Simulation summary

[transition-state theory on r²SCAN+rVV10] clean Mo(110) surface, MoO2Cl2 adsorbed on a full inhibitor layer of acetylacetone (enol) (bound by Hacac → C5H7O2* + ½ H2; 3.3 per nm²), 1.54 nm² surface unit cell, gas-phase pressure of 10 Pa (remark: not checked against measurements; the adsorbed precursor is ionized, so this holds only at about one per cell; with estimated vibrations): base-10 logarithm of the equilibrium fractional coverage of the intact adsorbate at 400 °C, without reactions = -7.4
[transition-state theory on optB88-vdW//r²SCAN+rVV10] clean W(110) surface, (cyclopentadienyl)tris(dimethylamido)hafnium adsorbed on a full inhibitor layer of trimethylamine (bound by NMe3 → C3H8N* + ½ H2; 3.4 per nm²), 1.48 nm² surface unit cell, gas-phase pressure of 10 Pa (remark: not checked against measurements; with estimated vibrations): base-10 logarithm of the equilibrium fractional coverage of the intact adsorbate at 250 °C, without reactions = -7.7
[transition-state theory on ωB97M-V//r²SCAN+rVV10] a-SiO2 (4.1 OH/nm²), bis(ethylcyclopentadienyl)ruthenium adsorbed on a full inhibitor layer of hexamethyldisilazane (bound by SiMe3(NHSiMe3) + H* → SiC3H9* + SiC3H11N; 2.8 per nm²), 1.45 nm² surface unit cell, gas-phase pressure of 10 Pa (remark: not checked against measurements; one patch of a glass that a learned potential made; the slab has a lower form; with estimated vibrations): base-10 logarithm of the equilibrium fractional coverage of the intact adsorbate at 250 °C, without reactions = -8.0
[transition-state theory on optB88-vdW//r²SCAN+rVV10] bare Ru(0001), butyl(dimethylamino)dimethylsilane adsorbed, 1.01 nm² cell, gas at 10 Pa (remark: not checked against measurements; crowded by its periodic images): base-10 logarithm of the equilibrium fractional coverage of the intact adsorbate at 250 °C, without reactions = -1.3
[transition-state theory on rev-vdW-DF2//r²SCAN+rVV10] a-Si3N4 surface bearing 4.3 NH2 groups and 4.3 NH groups per nm², Mo(CO)6 adsorbed on a full inhibitor layer of hexafluoroacetylacetone (enol) (bound by Hhfac + NH2* → C5HO2F6* + NH3; 1.7 per nm²), 1.16 nm² surface unit cell, gas-phase pressure of 10 Pa (remark: not checked against measurements; one patch of a glass that a learned potential made; the slab has a lower form; with estimated vibrations): base-10 logarithm of the equilibrium fractional coverage of the intact adsorbate at 250 °C, without reactions = -9.9
[transition-state theory on optB88-vdW//r²SCAN+rVV10] bare TiN(100), (cyclopentadienyl)indium adsorbed, 1.16 nm² cell, gas at 10 Pa (remark: not checked against measurements; its electronic state is in doubt): base-10 logarithm of the equilibrium fractional coverage of the intact adsorbate at 250 °C, without reactions = -5.2
[transition-state theory on ωB97M-V//r²SCAN+rVV10] amorphous HfO2 with 6.7 OH per nm², tetrakis(ethylmethylamido)hafnium adsorbed on a full inhibitor layer of trimethoxy(propyl)silane (bound by Si(nPr)(OMe)3 + H* → SiC5H13O2* + CH4O; 2.5 per nm²), 1.19 nm² cell, gas at 10 Pa (remark: not checked against measurements; one patch of a glass that a learned potential made; with estimated vibrations): base-10 logarithm of the equilibrium fractional coverage of the intact adsorbate at 250 °C, without reactions = -9.3
[transition-state theory on r²SCAN+rVV10] a-Al2O3 (7.2 OH/nm²), MoCl5 adsorbed on a full inhibitor layer of butylsilane (bound by SiH3(nBu) + H* → SiC4H11* + H2; 2.7 per nm²), 1.11 nm² surface unit cell, gas-phase pressure of 10 Pa (remark: not checked against measurements; one patch of a glass that a learned potential made; the slab has a lower form; with estimated vibrations): base-10 logarithm of the equilibrium fractional coverage of the intact adsorbate at 400 °C, without reactions = -7.3